First-principles data

Compound & Symmetry & Case & Theory & Remark & Result & experiment \\
\hline
2H-MoTe2 & P63/mmc & neutral Te vacancy, 24-atom cell & HSE06@PBE & - & calculated largest Eg near the Fermi energy 0.625 eV; calculated E_gap (HOMO-LUMO) 0.625 eV & undoped MoTe2 (P63/mmc): band gap 1.0 eV (single crystal, resistivity versus temperature) \\
TiNbGe2Si2 & C2, No. 5 & (100) surface, 8.6 Å film & PBE & - & surface formation energy 1.62 J/m2 & - \\
pyrite-type SnO2 & - & (001) surface, 10.3 Å film & rigid-ion Morse (force field) & - & surface formation energy 2.30 J/m2 & - \\
Sn2SeS3 & - & atomically thin sheet & PBE & doubtful: the cell and its end members may not have kept one structure & mixing enthalpy ΔH_mix with respect to SnSe2 and SnS2 in the same 2D structure 4.328 meV/atom & - \\
nickel cobalt oxide (NiCoO2) & R-3m, No. 166 & (11-20) surface, 7.0 Å film & r2SCAN & - & workfunction 4.54 eV & - \\
HfSSe & - & neutral S-on-Se antisite defect (SSe) in a sheet, under +2.4% of biaxial strain in its plane, 36-atom cell & PBE & doubtful & ionisation energy 6.08 eV & - \\
α-SnS & - & atomically thin sheet, 1 layer & optB88-vdW & doubtful & E_vac − E_CBM 3.70 eV & SnS (Pnma): electron affinity 3.65 eV (single crystal, 300 K, XPS and IPES) \\
HfWO4 & Cmmm & Si substituting for W, 1 in 4 & PET-MAD-S 1.6 (machine-learned potential) & - & substitution energy -3.00 eV & - \\
Al6P2AsSb3 & Pmm2, No. 25 & neutral P vacancy (VP) (site 2 of 2), 48-atom cell, from the pure elements & PW91 & doubtful: it includes the strain energy of another functional's geometry & E_form 3.78 eV & - \\
Cd2TeSe & P-4m2, No. 115 & - & PBEsol & - & enthalpy of mixing ΔH_mix from the F-43m end members CdTe and CdSe 13.55 meV/atom & - \\
tantalum tungsten sulfide (TaWS4) & P-6m2, No. 187 & - & LDA & - & mean density of states in a window of roughly ±0.4 eV centred on EF 0.335 states/eV per atom & - \\
Ga3PAs2 & P3m1, No. 156 & neutral As vacancy (VAs) (site 2 of 2), 24-atom cell, from the pure elements & MACE-MPA-0+D3(BJ) (machine-learned potential) & - & E_form 2.71 eV & - \\
MgZnCd6S3Se5 & Cm & - & LDA & - & calculated Eg 0.96 eV & - \\
H2Al2SO3 & - & neutral Al vacancy (VAl) (4-fold site) in a sheet, 32-atom cell & HSE06@PBE & - & ionisation energy 6.81 eV & - \\
W2MoS5Te & Cm, No. 8 & atomically thin sheet, 2 layers & PET-OMAD-S+D3(BJ) (machine-learned potential) & - & cleaving energy 0.90 J/m2 & - \\
Pt2GeSi & Pmc2_1, No. 26 & neutral Si-on-Pt antisite defect (SiPt) (next to 2 Ge, 4 Pt and 4 Si), 32-atom cell & LDA & - & mean outward NN displacement Δr around the defect 0.024 Å; maximum host-atom displacement 0.259 Å & - \\